DFT results

Calculations on interstitial O near the interface of amorphous SiO2 on amorphous InGaZnO4 (model 2) (0.4 Å into the amorphous SiO2 from interface 2, bonded to 2 O at charge +2, bonded to 1 Si + 2 Zn at charge -2) with DFT-r2SCAN (remark: one site in one model; shallow levels aren't counted; includes a wider rearrangement of the stack; the defect moves or rebonds away from this site) yield a stable charge state at the VBM of amorphous InGaZnO4 of 2 e and a stable charge state with the Fermi level at the conduction band minimum of a-InGaZnO4 of -2 e.
Calculations on copper substituting for gallium near the interface of amorphous HfO2 on amorphous InGaZnO4 (z = 3.1 Å into amorphous InGaZnO4, with z = 0 at interface 1) with TASK (remark: one site in one model; shallow levels aren't counted) yield a stable charge state at the VBM of amorphous InGaZnO4 of 0.00 e and a stable charge state with the Fermi level at the conduction band minimum of a-InGaZnO4 of -1 e.
Calculations on defect complex of N_O and H near the interface of amorphous Al2O3 on amorphous InGaZnO4 (z = 2.7 Å into amorphous InGaZnO4, with z = 0 at interface 2) with DFT-HSE06 (remark: one site in one model; shallow levels aren't counted; the passivant doesn't stay bonded at the defect; a nearby site is lower; a lower state of another sort isn't counted; includes a wider rearrangement of the stack; a more oxidized form may be more stable; its depth differs with its charge) yield a stable charge state at the VBM of amorphous InGaZnO4 of 6 e.